Computed values

compound & space group & method & energy of formation [eV per atom] \\
\hline
LaScTeSe2 & Pnma, no. 62 & r²SCAN & -1.98 \\
Li4BeO3 & P-1, no. 2 & GGA-PBE & -2.03 \\
TmRu3B2 & P6/mmm, no. 191 & GGA-PBE & -0.47 \\
RaCd2As2 & P-3m1, no. 164 & r2SCAN+rVV10 & -0.74 \\